Simulation summary

fluorite-type CoSi2 (Fm-3m) by LDA → electronic DOS in a window of about ±0.2 eV centered on the Fermi energy 0.331 states/eV per atom, mean carrier speed at the Fermi energy 7.684 10⁵ m/s
hafnium tungsten silicide Hf<sub>4</sub>WSi<sub>5</sub> (R-3m, No. 166), at 3 GPa by r2SCAN (remark: doubtful) → electronic DOS in a window of about ±0.2 eV centered on the Fermi energy 0.218 states/eV per atom
scandium tantalum nitride ScTaN<sub>2</sub> (P6<sub>3</sub>/mmc, No. 194), sheared by +3% between the [0001] and [1-100] axes by PBEsol → electronic DOS in a window of about ±0.2 eV centered on the Fermi energy 0.019 states/eV per atom, energy difference ΔE with respect to the unstrained lattice 6.113 meV per atom, shear stress 6.170 GPa
Ta2Nb2SSe7, sheet by PBE → electronic DOS in a window of about ±0.2 eV centered on the Fermi energy 0.586 states/eV per atom
SbAs<sub>7</sub> (Pm, No. 6), (100)-plane biaxial strain: +1% by LDA (remark: doubtful) → electronic DOS in a window of about ±0.2 eV centered on the Fermi energy 0.104 states/eV per atom
IrPd2NiSi2 (P3m1) by PBEsol → electronic DOS in a window of about ±0.2 eV centered on the Fermi energy 0.379 states/eV per atom
SnW2S3Se3, sheet by r2SCAN → electronic DOS in a window of about ±0.2 eV centered on the Fermi energy 0.466 states/eV per atom
VSiC<sub>2</sub> (P3m1, No. 156) by PBEsol → electronic DOS in a window of about ±0.2 eV centered on the Fermi energy 0.423 states/eV per atom
zirconium titanium nitride ZrTi<sub>2</sub>N<sub>3</sub> (Immm, No. 71) by WC → electronic DOS in a window of about ±0.2 eV centered on the Fermi energy 0.422 states/eV per atom
NbZrO4 (P-4m2), +1.2% biaxial strain in the (001) plane by PBEsol (remark: doubtful: the average over energy may be far from the value at the Fermi level itself, and can even change the other way) → electronic DOS in a window of about ±0.2 eV centered on the Fermi energy 0.633 states/eV per atom
Sb<sub>2</sub>PI (R-3m, No. 166), at 4.5 GPa by LAK → electronic DOS in a window of about ±0.2 eV centered on the Fermi energy 0.523 states/eV per atom, mean carrier speed at the Fermi energy 8.433 10⁵ m/s
InGaO2 (P4mm) by vdW-DF-C09 (remark: doubtful: it relaxed to a cell whose proportions differ from the given one's by over 8%) → electronic DOS in a window of about ±0.2 eV centered on the Fermi energy 0.463 states/eV per atom
niobium(III) nitride (P6<sub>3</sub>mc, No. 186) by WC → electronic DOS in a window of about ±0.2 eV centered on the Fermi energy 0.293 states/eV per atom, mean carrier speed at the Fermi energy 3.259 10⁵ m/s
Pt<sub>2</sub>Ni<sub>2</sub>GeSi<sub>3</sub> (Pm, No. 6), uniaxially strained by +1.5% along [010], zero transverse strain by PBEsol → electronic DOS in a window of about ±0.2 eV centered on the Fermi energy 0.245 states/eV per atom, energy difference ΔE with respect to the unstrained lattice 2.347 meV per atom, stress along the uniaxial loading direction (positive for tension) 3.572 GPa
SnCd<sub>3</sub>Se<sub>3</sub>Te (Pmmm, No. 47) by LDA → electronic DOS in a window of about ±0.2 eV centered on the Fermi energy 0.208 states/eV per atom
W-Nb-Mo compound WNbMo<sub>2</sub> (P2/m, No. 10) by revPBE → electronic DOS in a window of about ±0.2 eV centered on the Fermi energy 0.464 states/eV per atom, mean carrier speed at the Fermi energy 7.116 10⁵ m/s